Simulation summary

With LAK, we obtain for monoclinic BaSrSn₃O₈ (Cm) a formation energy referenced to the C2/m phases of Ba₂Sn₃O₈ and Sr₂Sn₃O₈ of 8.457 meV atom⁻¹.